{"formula": "H-terminated Si(001)-(2×1) except at the reaction site", "case": "reaction GeH2(g) → GeH2* (addition to dangling bonds; the Ge atom bridges the two sites) at the two atoms of one dimer (bare Ge and bare Ge), 2.36 nm² cell", "xc": "r2SCAN+rVV10", "zero-point correction to the reaction energy (from the separated reactants to the product) [eV]": 0.14}
{"formula": "Si(001) 2×1 surface without co-adsorbates", "case": "reaction SiHCl* → Si* + HCl(g) (elimination from an adsorbed fragment; the group's Cl leaves with one of its own H atoms) bridging neighbouring atoms of two dimers in one row (Si and Si), 2.36 nm² cell", "xc": "r2SCAN+rVV10", "remark": "a state with two lone dangling bonds may have a lower, spin-polarized form", "zero-point correction to the reaction energy (to the separated products) [eV]": -0.08}
{"formula": "otherwise clean 2×1-reconstructed Si(001) with one C atom at the closest like top site that shares no bond with the site", "case": "reaction SiH2Cl* → SiH2* + Cl* (decomposition of an adsorbed fragment; the group's Cl moves to a surface Si atom that is three or more bonds from its site, and its Si atom bonds to a surface Si atom that is two bonds from its site) at the two atoms of one dimer (Si-SiH2Cl and Si-Cl), 2.36 nm² cell", "xc": "r2SCAN+rVV10", "remark": "a state with two lone dangling bonds may have a lower, spin-polarized form", "zero-point correction to the reaction energy [eV]": 0.00}
{"formula": "amorphous sp²-bonded BN", "case": "reaction B-N + H2 → B-H + H-N of one molecule with one B-N bond, at one 1.48 Å bond picked for a low transition state, with the attacked B bonded to 3 N, and the leaving N to 3 B at angles of 102° and 143° to the bond", "xc": "r2SCAN+rVV10", "remark": "the glass is a bond-switching model; other bonds change too", "zero-point correction to the reaction energy (from the free gas and the empty glass) [eV]": 0.31}